We ran r2SCAN on Föppl-structure lithium peroxide (uniaxial strain ∥ [1-100]: -0.75%) and found that its median energy of the optical transitions is 10.49 eV, its energy relative to the unstrained cell is 0.428 meV/atom and its uniaxial stress, positive in tension is -1.312 GPa.

We ran PBEsol on lanthanum fluoride [P6₃/mmc] (+2% uniaxial deformation along [0001], cell otherwise fixed) and found that its median energy of the optical transitions is 11.15 eV, its energy relative to the unstrained cell is 3.321 meV/atom and its uniaxial stress, positive in tension is 4.588 GPa.

We ran mBJ on Sn3GeTe4 [P2/c] (+3% uniaxial strain along [001]) (remark: doubtful: so small a gap may close between the k-points) and found that its median energy of the optical transitions is 1.674 eV.

When BaNiCl6 [R-3m] (at 2 GPa) is calculated with r2SCAN, the median energy of the optical transitions is 1.599 eV.

When WTeO₆ [R-3] is calculated with SCAN, the median energy of the optical transitions is 5.561 eV.

When alpha-PbO2-type tin dioxide (+2.4% uniaxial deformation along [001], cell otherwise fixed) is calculated with PBEsol, the median energy of the optical transitions is 7.612 eV, the energy relative to the unstrained cell is 5.950 meV/atom and the uniaxial stress, positive in tension is 7.018 GPa.

We ran TASK on Cu₂AlBS₄ [C2] and found that its median energy of the optical transitions is 7.505 eV.

When B₈N₂AsP₃Sb₂ [C2] is calculated with PBEsol, the median energy of the optical transitions is 5.099 eV.

We ran r2SCAN on LiSbS₂ [Pnma] (at 3 gigapascals) and found that its median energy of the optical transitions is 4.551 eV.

When Sn₂BiAsSe₂S₃ [Cm] is calculated with r2SCAN, the median energy of the optical transitions is 1.230 eV.

When cubic magnesium germanide is calculated with SCAN, the median energy of the optical transitions is 3.153 eV.

When ZnGeP2 [Aem2] is calculated with HSE06, the median energy of the optical transitions is 5.055 eV and the energy relative to the I-42d order is 36.95 meV/atom.

When CsMgBiCl₆ [P312] (at 3 gigapascals) is calculated with PBEsol, the median energy of the optical transitions is 8.120 eV.

When Al₂SiO₅ [Pnnm] is calculated with mBEEF, the median energy of the optical transitions is 14.17 eV.

We ran TASK on NiAs-type barium oxide and found that its median energy of the optical transitions is 9.684 eV.

We ran LDA on Cu₄Hf₂Se₅S [Pm] and found that its median energy of the optical transitions is 3.019 eV.